Computed values

| crystal | symmetry | case | theory | result |
|---|---|---|---|---|
| Sr2CaGaN3 | P4/mmm | +3.6% shear strain between [110] and [001] | DFT (r2SCAN) | average nearest-neighbor distance 2.161 Å; smallest first-neighbour distance of strontium 2.395 Å; longest Sr bond length in the first coordination shell 2.690 Å |
| ordered Ba₀.₅Ca₀.₅CuZn | P-3m1 | cell parameters taken from BaCaAg₂Zn₂ | DFT (r2SCAN) | average nearest-neighbor distance 2.925 Å; mean Cu-site bond distance (CN = 3) 2.691 Å |
| YCuNiP₂ | I-4m2 | cell parameters taken from CaCuNiP₂ | DFT (r2SCAN) | average nearest-neighbor distance 2.449 Å; mean Y-site bond distance (CN = 16) 3.043 Å |
| Ta₃W | Cmcm | cell parameters taken from V₃W | DFT (r2SCAN) | average nearest-neighbor distance 2.614 Å; mean Ta-site bond distance (CN = 8) 2.624 Å |
| CuTl₃P₂Te₂ | P-4m2 | cell parameters taken from CuIn₃P₂Te₂ | DFT (r2SCAN) | average nearest-neighbor distance 2.561 Å; mean Tl-site bond distance (CN = 4) 2.671 Å |
| InScO₃ | R3c | cell parameters taken from YScO₃ | DFT (r2SCAN) | average nearest-neighbor distance 2.127 Å; mean In-site bond distance (CN = 6) 2.237 Å |
| Be₂CdZn₂S₅ | R3m | cell parameters taken from Be₂CdZn₂Se₅ | DFT (r2SCAN) | average nearest-neighbor distance 2.324 Å; avg. 1NN shell distance (S site) 2.392 Å |
| hexagonal FeGe | P6/mmm | uniaxial strain ∥ [1-100]: -3.6%, transverse dimensions constant | DFT (r2SCAN) | average nearest-neighbor distance 2.447 Å; smallest first-neighbour distance of iron 2.426 Å; longest Fe bond length in the first coordination shell 2.497 Å |
| BaHgGa₂Al | I-4m2 | cell parameters taken from BaZnGa₂Al | DFT (r2SCAN) | average nearest-neighbor distance 2.774 Å; mean Hg-site bond distance (CN = 4) 2.692 Å |
| Pb₇Ge₉ | P3m1 | cell parameters taken from Sn₇Ge₉ | DFT (r2SCAN) | average nearest-neighbor distance 2.570 Å; mean Pb-site bond distance (CN = 4) 2.707 Å |
| Ta₂Nb₂CN | P-3m1 | cell parameters taken from Ta₂Mo₂CN | DFT (r2SCAN) | average nearest-neighbor distance 2.152 Å; mean Nb-site bond distance (CN = 3) 2.141 Å |
| ordered LiIn₀.₇₅Ga₀.₂₅ | P4/mmm | cell parameters taken from Mg₄In₃Ga | DFT (r2SCAN) | average nearest-neighbor distance 3.039 Å; mean Li-site bond distance (CN = 12) 3.138 Å |
| Hg₃SeTe₂ | P-4m2 | cell parameters taken from Cd₃SeTe₂ | DFT (r2SCAN) | average nearest-neighbor distance 2.760 Å; mean Hg-site bond distance (CN = 4) 2.779 Å |
| YTaAs | I4/mmm | +2.25% biaxial strain in the (001) plane, other dimensions held | DFT (r2SCAN) | average nearest-neighbor distance 2.867 Å; smallest first-neighbour distance of yttrium 2.974 Å; longest Y bond length in the first coordination shell 3.086 Å |
| La₂InCu | Fm-3m | cell parameters taken from La₂AgCu | DFT (r2SCAN) | average nearest-neighbor distance 3.238 Å; mean In-site bond distance (CN = 8) 3.238 Å |
| TiIrAs | F-43m | cell parameters taken from TiCoAs | DFT (r2SCAN) | average nearest-neighbor distance 2.411 Å; mean Ir-site bond distance (CN = 8) 2.411 Å |
| orthorhombic GeS | - | uniaxial strain ∥ [001]: +1.6%, transverse dimensions constant | r²SCAN+rVV10 | average nearest-neighbor distance 2.425 Å; smallest first-neighbour distance of sulfur 2.425 Å; longest S bond length in the first coordination shell 2.440 Å |
| SiS₂F₅ | C2/m | cell parameters taken from SiSe₂F₅ | r²SCAN+D3(BJ) | average nearest-neighbor distance 1.798 Å; mean S-site bond distance (CN = 4) 2.447 Å |
| Ga₃PAsSb | Cm | cell parameters taken from Al₃PAsSb | DFT (r2SCAN) | average nearest-neighbor distance 2.438 Å; mean Ga-site bond distance (CN = 4) 2.502 Å |
| BaCoSiO₆ | P312 | cell parameters taken from BaIrSiO₆ | DFT (r2SCAN) | average nearest-neighbor distance 1.911 Å; mean Co-site bond distance (CN = 6) 1.862 Å |
| Y₂NiZn | P4/mmm | cell parameters taken from Y₂AuZn | DFT (r2SCAN) | average nearest-neighbor distance 3.065 Å; mean Ni-site bond distance (CN = 8) 3.037 Å |
| NiB | Cmcm | strained +6.75% in shear between [100] and [010] | DFT (r2SCAN) | average nearest-neighbor distance 1.933 Å; smallest first-neighbour distance of boron 1.784 Å; longest B bond length in the first coordination shell 1.784 Å |
| Mo₂Ge | P4/nmm | cell parameters taken from Ti₂Ge | DFT (r2SCAN) | average nearest-neighbor distance 2.624 Å; avg. 1NN shell distance (Mo site) 2.677 Å |
| TiTa₂Sb | P4₂/mmc | cell parameters taken from TiV₂Sb | DFT (r2SCAN) | average nearest-neighbor distance 2.567 Å; mean Ta-site bond distance (CN = 14) 2.906 Å |